Calculated properties

SnBe$_{2}$GeP$_{4}$ in I-4 by r2SCAN => static k value 11.3
CoBaN$_{3}$ in C2/m by r²SCAN and HSE06 => static k value 10.8
V$_{5}$CoO$_{12}$ in P1 by r²SCAN+U and HSE06 => static k value 12.7
CdCON$_{2}$H$_{4}$Cl$_{2}$ in P-1 by r²SCAN and r²SCAN+rVV10 => static k value 5.8
Ta$_{2}$La$_{5}$O$_{12}$ in C2/m by r²SCAN and HSE06 => static k value 18.5
Cs3MnBr5 in I4/mcm by r²SCAN+U+rVV10 and HSE06 => static k value 5.9
Ba2Ti4O9F2 in C2/m by r2SCAN => static k value 40.1
AgAsTeO$_{6}$ in P-31c by r2SCAN => static k value 9.3
Sr$_{2}$P$_{2}$Se$_{6}$ in P2$_{1}$/c by r²SCAN and r²SCAN+rVV10 => static k value 9.2
Hf7ZrO16 in P-1 by r2SCAN => static k value 18.0
In$_{2}$Ba$_{3}$P$_{4}$ in Pnnm by r²SCAN and r²SCAN+rVV10 => static k value 15.7
CaFe$_{4}$P$_{4}$O$_{16}$ in P1 by r²SCAN+U and HSE06 => static k value 6.4
SnHfO$_{4}$ in I4$_{1}$md by r2SCAN => static k value 17.8
Al$_{3}$O$_{7}$P in R3m by r2SCAN => static k value 7.0
Ba$_{2}$Te$_{3}$O$_{8}$ in C2/c by r²SCAN and r²SCAN+rVV10 => static k value 6.7
AlMnNd$_{3}$S$_{7}$ in P6$_{3}$ by r²SCAN and HSE06 => static k value 16.4
CuSrSbSe$_{3}$ in P2$_{1}$/m by r²SCAN and r²SCAN+rVV10 => static k value 48.4
V$_{2}$CaO$_{4}$ in P2$_{1}$/c by r²SCAN+U and HSE06 => static k value 14.1
Mg$_{7}$Ba$_{2}$F$_{18}$ in P-1 by r2SCAN => static k value 7.5
monoclinic Rb₂KInF₆ by r2SCAN => static k value 6.7
PtNiY$_{2}$O$_{6}$ in P2$_{1}$/c by r²SCAN+U and HSE06 => static k value 14.8
CoWP$_{2}$O$_{8}$ in P2$_{1}$/m by r²SCAN+U and HSE06 => static k value 7.2
Ga$_{2}$ZnTeS$_{3}$ in P1 by r2SCAN => static k value 9.6
SrMnP$_{2}$O$_{8}$ in C2/m by r²SCAN+U and HSE06 => static k value 12.7
Pd2P2O7 in C2/c by r2SCAN => static k value 6.3
Al$_{2}$CaBa$_{2}$P$_{4}$ in C2/m by r²SCAN and r²SCAN+rVV10 => static k value 16.1
SnHfBa$_{2}$O$_{6}$ in Fm-3m by r2SCAN => static k value 22.5
Al$_{4}$GeO$_{8}$ in C2/m by r2SCAN => static k value 8.3
In$_{6}$PtGe$_{2}$O$_{9}$ in Fm-3m by r2SCAN => static k value 18.4
Sr10(PO4)6S in P-3 by r2SCAN => static k value 11.4
ceria (CeO2) in Fm-3m by r2SCAN => static k value 28.5; vs experiment: static permittivity = 26 (cubic)
MoV$_{3}$O$_{6}$ in R3 by PBEsol+U => static k value 16.9